Computed values

We ran DD-PBE0 on HSE06 geometries on O-site F complexed with a missing O atom in hafnium dioxide (space group Pca2$_{1}$) (charge 0, spin 1/2, on the O site with 3 Hf at a mean 2.10 Å and the O site with 4 Hf at a mean 2.18 Å, about C1 symmetry, nucleus: Hf with 6 O at 2.03 to 2.23 Å, 3.35 Å from the atom with the most spin) (remark: hardly checked against measurements for such a metal; the electron may be partly the host's own; the orbital term is left out, and may be large; the isotropic part lacks core polarization) and found that its isotropic hyperfine coupling constant of ¹⁷⁷Hf is 66.0 MHz and its ¹⁷⁷Hf anisotropic hyperfine parameter b (A∥ = a + 2b) is 5.93 MHz.

We ran PBEsol on HSE06 geometries on O-site N complexed with Hf-site Sc in ordered Hf$_{0.5}$Zr$_{0.5}$O$_{2}$ (space group Pc) (polar orthorhombic phase, Hf and Zr in alternate (001) planes, charge +1, spin 1/2, on the O site with 2 Hf and 1 Zr at a mean 2.11 Å, about C1 symmetry, nucleus: Hf with 7 O at 2.08 to 2.29 Å, 3.1 Å from the atom with the most spin) (remark: the isotropic part lacks core polarization) and found that its isotropic hyperfine coupling constant of ¹⁷⁷Hf is 29.3 MHz and its ¹⁷⁷Hf anisotropic hyperfine parameter b (A∥ = a + 2b) is 3.07 MHz.